Crystal & Symmetry & System & observed & Method & Result \\
\hline
scheelite-type scandium vanadate & I4$_{1}$/a & - & ScVO4 (I41/amd): density 3600 kg/m³ & r2SCAN & calculated density 4.25 g/cm^3; energy relative to competing phases 24 meV per atom; E$_{coh}$ 6.46 eV/atom \\
alpha-Sn & Fd-3m & no spin & Sn (gray, Fd-3m): density 5.76 g/cm³; Sn (grey tin, diamond structure, Fd-3m): cohesive energy 72 kcal/mol, or 3.12 eV per atom (enthalpy of atomisation at 298 K) & r2SCAN+rVV10 & calculated density 5.66 g/cm^3; E$_{coh}$ 3.47 eV/atom; DOS at E$_{F}$ 0.013 per eV per atom \\
triclinic Pd$_{13}$Sn$_{2}$ & P$\bar{1}$ & - & - & r2SCAN+rVV10 & calculated density 11.77 g/cm^3; energy relative to competing phases -5 meV per atom; E$_{coh}$ 4.62 eV/atom; DOS at E$_{F}$ 0.75 per eV per atom \\
tetragonal SrSm$_{2}$Se$_{4}$ & I$\bar{4}$2d & - & - & r2SCAN+rVV10 & calculated density 6.55 g/cm^3; energy relative to competing phases 9 meV per atom \\
Ba3Sb2O8 & R-3m & - & - & r2SCAN & calculated density 5.70 g/cm^3; energy relative to competing phases 60 meV per atom; E$_{coh}$ 4.94 eV/atom \\
Re2FeSi & Imm2 & - & - & r2SCAN & calculated density 14.70 g/cm^3; E$_{coh}$ 6.21 eV/atom; DOS at E$_{F}$ 0.57 per eV per atom \\
orthorhombic BaSrSb$_{3}$ & Pnna & - & - & r2SCAN+rVV10 & calculated density 5.65 g/cm^3; energy relative to competing phases 38 meV per atom; E$_{coh}$ 3.49 eV/atom; DOS at E$_{F}$ 0.30 per eV per atom \\
orthorhombic CuMnInSe$_{3}$ & C222$_{1}$ & - & - & r2SCAN+rVV10 & calculated density 5.36 g/cm^3; energy relative to competing phases 12 meV per atom; E$_{coh}$ 3.71 eV/atom \\
Pd3Sn2 & Ibam & - & Pd3Sn2 (stannopalladinite): density 10.2 g/cm³ & r2SCAN & calculated density 9.86 g/cm^3; energy relative to competing phases 95 meV per atom; E$_{coh}$ 4.19 eV/atom; DOS at E$_{F}$ 0.41 per eV per atom \\
orthorhombic Mg$_{2}$CdS$_{3}$ & Fdd2 & - & - & r2SCAN & calculated density 3.03 g/cm^3; energy relative to competing phases 21 meV per atom; E$_{coh}$ 3.59 eV/atom \\
ReGa3 & P42/mnm & - & - & r2SCAN & calculated density 8.92 g/cm^3; energy relative to competing phases 42 meV per atom; E$_{coh}$ 4.11 eV/atom; DOS at E$_{F}$ 0.53 per eV per atom \\
Sr16Co7CrNb8O48 & C2/m & - & - & r2SCAN+U & calculated density 5.92 g/cm^3; energy relative to competing phases 0 meV per atom \\
orthorhombic Fe$_{5}$Co & Cmmm & - & - & r2SCAN & calculated density 8.11 g/cm^3; energy relative to competing phases 5 meV per atom; E$_{coh}$ 4.76 eV/atom; DOS at E$_{F}$ 0.54 per eV per atom \\
orthorhombic Ca$_{3}$As$_{4}$ & Fdd2 & - & - & r2SCAN+rVV10 & calculated density 4.09 g/cm^3; energy relative to competing phases 3 meV per atom; E$_{coh}$ 3.82 eV/atom \\
monoclinic Sb(BF$_{4}$)F$_{4}$ & P2$_{1}$/c & - & - & r2SCAN+rVV10 & calculated density 3.78 g/cm^3; energy relative to competing phases 25 meV per atom; E$_{coh}$ 4.26 eV/atom \\
orthorhombic ordered Sb$_{2}$Se$_{1.5}$S$_{1.5}$ & Pmc2$_{1}$ & - & - & r2SCAN+rVV10 & calculated density 5.26 g/cm^3; energy relative to competing phases 7 meV per atom; E$_{coh}$ 3.15 eV/atom \\
Ta6Nb & R-3 & - & - & r2SCAN & calculated density 15.53 g/cm^3; energy relative to competing phases 7 meV per atom; E$_{coh}$ 7.68 eV/atom; DOS at E$_{F}$ 1.24 per eV per atom \\
monoclinic Ag$_{4}$ZrTe$_{4}$ & P2/m & - & - & r2SCAN+rVV10 & calculated density 7.20 g/cm^3; energy relative to competing phases 89 meV per atom; E$_{coh}$ 3.48 eV/atom \\
tetragonal zinc tin antimonide (ZnSnSb$_{2}$) & I$\bar{4}$2d & spin-paired calculation & ZnSnSb2 (chalcopyrite, I-42d): density 5.752 g/cm³ (X-ray) & r2SCAN+rVV10 & calculated density 5.72 g/cm^3; E$_{coh}$ 2.77 eV/atom \\
monoclinic AgHgS & P2$_{1}$/c & - & - & r2SCAN & calculated density 7.90 g/cm^3; energy relative to competing phases 46 meV per atom; E$_{coh}$ 2.21 eV/atom \\
Ti2NbSi2 & P4/mbm & - & - & r2SCAN+rVV10 & calculated density 5.33 g/cm^3; energy relative to competing phases 21 meV per atom; E$_{coh}$ 6.06 eV/atom; DOS at E$_{F}$ 0.44 per eV per atom \\
orthorhombic LaY$_{2}$Ge$_{4}$ & Immm & - & - & r2SCAN & calculated density 6.22 g/cm^3; energy relative to competing phases 23 meV per atom; E$_{coh}$ 4.83 eV/atom; DOS at E$_{F}$ 0.39 per eV per atom \\
NaCuMgTe2 & P2/m & - & - & r2SCAN+rVV10 & calculated density 4.72 g/cm^3; E$_{coh}$ 3.17 eV/atom \\
monoclinic Li$_{2}$Mg$_{3}$Ga$_{8}$O$_{16}$ & Pm & spin-paired calculation & - & r2SCAN & calculated density 5.22 g/cm^3; E$_{coh}$ 4.89 eV/atom \\
tetragonal TaCuGa$_{2}$ & P4/mmm & - & - & revTPSS & calculated density 11.12 g/cm^3; DOS at E$_{F}$ 0.21 per eV per atom \\
tetragonal Pb$_{4}$InTe$_{5}$ & I4/mmm & - & - & r2SCAN+rVV10 & calculated density 7.85 g/cm^3; energy relative to competing phases 27 meV per atom; E$_{coh}$ 3.19 eV/atom; DOS at E$_{F}$ 0.13 per eV per atom \\
Co5Os11 & P4/mmm & - & - & r2SCAN & calculated density 19.12 g/cm^3; energy relative to competing phases 262 meV per atom; E$_{coh}$ 6.80 eV/atom; DOS at E$_{F}$ 0.76 per eV per atom \\
cubic Ca$_{3}$Pt$_{2}$In & Fd$\bar{3}$m & - & - & r2SCAN & calculated density 7.26 g/cm^3; energy relative to competing phases 165 meV per atom; E$_{coh}$ 4.07 eV/atom; DOS at E$_{F}$ 0.43 per eV per atom \\
Cu2HgSnTe2S2 & C2 & - & - & r2SCAN+rVV10 & calculated density 6.33 g/cm^3; energy relative to competing phases 52 meV per atom; E$_{coh}$ 3.21 eV/atom \\
monoclinic Ta$_{2}$PdS$_{6}$ & C2/m & - & - & optB86b-vdW & calculated density 6.30 g/cm^3; energy relative to competing phases -23 meV per atom; DOS at E$_{F}$ 0.14 per eV per atom \\
LiCaIr4Ge4 & P4/mmm & - & - & r2SCAN & calculated density 10.48 g/cm^3; energy relative to competing phases 34 meV per atom; E$_{coh}$ 5.32 eV/atom; DOS at E$_{F}$ 0.34 per eV per atom \\
Ti4GaN2 & P63/mmc & - & - & r2SCAN & calculated density 5.41 g/cm^3; energy relative to competing phases 36 meV per atom; E$_{coh}$ 5.81 eV/atom; DOS at E$_{F}$ 0.74 per eV per atom \\